{"formula": "HfTiC(010) surface", "sg": "Cmmm", "case": "15.3 Å film", "xc": "DFT (r2SCAN)", "density of states within about 0.2 eV of the Fermi energy [states/eV per atom]": 0.601}
{"formula": "W4Ag(110) surface", "sg": "I4/mmm", "case": "9.1 Å film", "xc": "DFT (LDA)", "density of states within about 0.2 eV of the Fermi energy [states/eV per atom]": 0.773}
{"formula": "ZrTiSiGe", "sg": "P21/m", "case": "(010) surface, 3.7 Å film", "xc": "DFT-PBEsol", "density of states within about 0.2 eV of the Fermi energy [states/eV per atom]": 1.132}
{"formula": "HfTaC2", "sg": "R-3m", "xc": "DFT (r2SCAN)", "density of states within about 0.2 eV of the Fermi energy [states/eV per atom]": 0.261, "average Fermi velocity [10⁵ m/s]": 7.939}
{"formula": "1T-TaS2", "sg": "P-3m1", "case": "2D sheet, 1 layer", "xc": "PBE+D3(BJ)", "density of states within about 0.2 eV of the Fermi energy [states/eV per atom]": 0.492}
{"formula": "W3NbSe2Te6", "sg": "Pm", "case": "sheet, 1 layer", "xc": "PBE+D3(BJ)", "density of states within about 0.2 eV of the Fermi energy [states/eV per atom]": 0.263}
{"formula": "FeCl2", "sg": "R-3m", "case": "2D sheet, 1 layer", "xc": "DFT-PBEsol", "density of states within about 0.2 eV of the Fermi energy [states/eV per atom]": 0.852, "degree of spin polarisation around EF [%]": -100, "largest atomic spin magnetic moment [μB]": 3.403}
{"formula": "BaMn2P2(101) surface", "sg": "I4/mmm", "case": "7.3 Å film", "xc": "DFT-PBE", "density of states within about 0.2 eV of the Fermi energy [states/eV per atom]": 0.811, "degree of spin polarisation around EF [%]": -48.20, "largest atomic spin magnetic moment [μB]": 2.896}
{"formula": "LiHg3(0001) surface", "sg": "P63/mmc", "case": "9.4 Å film", "xc": "rev-vdW-DF2", "density of states within about 0.2 eV of the Fermi energy [states/eV per atom]": 0.330}
{"formula": "MnNiSe2", "sg": "R3m", "case": "2D sheet, 1 layer", "xc": "DFT (LDA)", "density of states within about 0.2 eV of the Fermi energy [states/eV per atom]": 0.504, "degree of spin polarisation around EF [%]": 53.48, "largest atomic spin magnetic moment [μB]": 3.594}
{"formula": "CrB-type NiB", "xc": "DFT-PBEsol", "density of states within about 0.2 eV of the Fermi energy [states/eV per atom]": 0.283, "average Fermi velocity [10⁵ m/s]": 4.787}
{"formula": "RhCo(11-20) surface", "sg": "R-3m", "case": "9.1 Å film", "xc": "DFT (r2SCAN)", "density of states within about 0.2 eV of the Fermi energy [states/eV per atom]": 0.913, "degree of spin polarisation around EF [%]": -59.40, "largest atomic spin magnetic moment [μB]": 2.167}
{"formula": "orthorhombic NiGe(001) surface", "sg": "Pnma", "case": "8.6 Å film", "xc": "DFT-PBE", "density of states within about 0.2 eV of the Fermi energy [states/eV per atom]": 0.488}
{"formula": "AlSb", "sg": "I-4m2", "case": "(100) surface, 5.5 Å film", "xc": "DFT-PBE", "density of states within about 0.2 eV of the Fermi energy [states/eV per atom]": 0.315}
{"formula": "FeS", "sg": "Pnma", "xc": "DFT-PBE", "density of states within about 0.2 eV of the Fermi energy [states/eV per atom]": 0.715}
{"formula": "ZrTiN2(11-20) surface", "sg": "R-3m", "case": "9.3 Å film", "xc": "DFT-PBE", "density of states within about 0.2 eV of the Fermi energy [states/eV per atom]": 0.356}
{"formula": "RuAl2", "case": "(10-10) slab, about 15 Å thick ({211} on the underlying cubic axes), with Ge for the outermost Al", "xc": "revPBE", "density of states within about 0.2 eV of the Fermi energy [states/eV per atom]": 0.598}
{"formula": "AuO2", "sg": "I41/amd", "case": "(001) surface, 11.8 Å film", "xc": "DFT-PBEsol", "density of states within about 0.2 eV of the Fermi energy [states/eV per atom]": 0.855}
{"formula": "Hf5C2N3(100) surface", "sg": "R-3m", "case": "5.6 Å film", "xc": "DFT-PBE", "density of states within about 0.2 eV of the Fermi energy [states/eV per atom]": 0.529}
{"formula": "CuBi(11-20) surface", "sg": "P63/mmc", "case": "6.5 Å film", "xc": "DFT-PBEsol", "density of states within about 0.2 eV of the Fermi energy [states/eV per atom]": 0.556}
{"formula": "IrCuAl2(110) surface", "sg": "Cmme", "case": "8.7 Å film", "xc": "DFT-PBE", "density of states within about 0.2 eV of the Fermi energy [states/eV per atom]": 0.388}
{"formula": "TiPdSi2(010) surface", "sg": "P21/m", "case": "7.0 Å film", "xc": "PBE+rVV10L", "density of states within about 0.2 eV of the Fermi energy [states/eV per atom]": 0.615}
{"formula": "Zr3WRu2Si3(010) surface", "sg": "Amm2", "case": "5.9 Å film", "xc": "DFT-PBE", "density of states within about 0.2 eV of the Fermi energy [states/eV per atom]": 0.955}
{"formula": "Nb2Se3", "sg": "P21/m", "case": "(010) surface, 6.9 Å film", "xc": "DFT (LDA)", "density of states within about 0.2 eV of the Fermi energy [states/eV per atom]": 0.453}
{"formula": "Al2Ni(11-20) surface", "sg": "P-3m1", "case": "5.6 Å film", "xc": "DFT-PBE", "remark": "doubtful: the k-mesh, or the interpolation on it, may be too coarse", "density of states within about 0.2 eV of the Fermi energy [states/eV per atom]": 0.661}
{"formula": "B27 TiSi(100) surface", "case": "9.7 Å film", "xc": "DFT-PBE", "density of states within about 0.2 eV of the Fermi energy [states/eV per atom]": 0.561}
{"formula": "B2 CoFe", "sg": "Pm-3m", "case": "(110) surface, 9.9 Å film", "xc": "DFT (r2SCAN)", "density of states within about 0.2 eV of the Fermi energy [states/eV per atom]": 0.417, "degree of spin polarisation around EF [%]": -32.85, "largest atomic spin magnetic moment [μB]": 3.119}
{"formula": "OsO2", "sg": "P42/mnm", "case": "(100) surface, 6.7 Å film", "xc": "DFT-PBEsol", "density of states within about 0.2 eV of the Fermi energy [states/eV per atom]": 0.641}
{"formula": "RuC2(100) surface", "sg": "Pmmn", "case": "5.1 Å film", "xc": "r²SCAN+rVV10", "remark": "doubtful: the cells may differ in a second way, such as a distortion that only some of them made, so their differences needn't come from the stated change", "density of states within about 0.2 eV of the Fermi energy [states/eV per atom]": 0.595}
{"formula": "delta1-MoN(11-20) surface", "case": "8.5 Å film", "xc": "rev-vdW-DF2", "density of states within about 0.2 eV of the Fermi energy [states/eV per atom]": 0.612}
{"formula": "VMoN2", "sg": "P-3m1", "xc": "DFT (r2SCAN)", "density of states within about 0.2 eV of the Fermi energy [states/eV per atom]": 0.479, "average Fermi velocity [10⁵ m/s]": 4.912}
{"formula": "AgCu6", "sg": "C2/m", "case": "(001) surface, 17.2 Å film", "xc": "DFT (r2SCAN)", "density of states within about 0.2 eV of the Fermi energy [states/eV per atom]": 0.306}